Computed values

At the hybrid DFT (HSE06) level, Rb2FCl (space group R-3m, no. 166) shows a ΔE_f of -2.36 eV/atom.
According to BEEF-vdW, CsAgPbF6 (space group P312, no. 149) has a ΔE_f of -2.12 eV/atom.